DFT results

DFT-HSE06 predicts that Hg₃Zn₂STe₄ (Cm, no. 8) has a theoretical E_g (direct) of 0.620 eV and a directionally averaged hole effective mass (harmonic mean) of 0.138 m₀.
DFT-PBEsol gives SiGeO₄ (P1, no. 1) a static k value of 4.6.
DFT-r2SCAN predicts that BeZn₃SeTeS₂ (Pmm2, no. 25) has an average volume per atom of 20.9 Å³ per atom.
HSEsol gives HfTa3CN3 (Pm-3m) a theoretical electronic band gap of 0.00 eV.
DFT-HSE06 gives chalcopyrite cadmium tin phosphide (+6.75% [001]/[100] shear strain) a minimum optical phonon frequency ω_min at the Γ point (imaginary modes negative) of 61.73 cm^-1.
DFT-PBEsol gives MgZnGeSiP₄ (I4̄, no. 82) an orientationally averaged electronic relative permittivity ε_r,∞ of 10.43 and a n_avg (long-wavelength limit, mean over directions) of 3.229.
BEEF-vdW gives LiH2I (Pmmn) (remark: doubtful) a directionally averaged hole effective mass (harmonic mean) of 0.806 m₀.
DFT-HSE06 gives InFeB₂O₆ (R3̄, no. 148) ([112̄0] axis strained uniaxially by -2%) (remark: not the ground state) a minimum optical phonon frequency ω_min at the Γ point (imaginary modes negative) of 177.5 cm^-1.